First-principles data

| Compound | Space group | Case | Method | Activation energy for sodium migration by the vacancy mechanism along the most favourable path, calculated with HSE06 [eV] |
|---|---|---|---|---|
| BaNaBO3 | C2/m | ion: Na, by: vacancy, directions: 1 | a search for hops corrected in HSE06 (with a learned potential, which alone relaxed some or all structures) | 0.67 |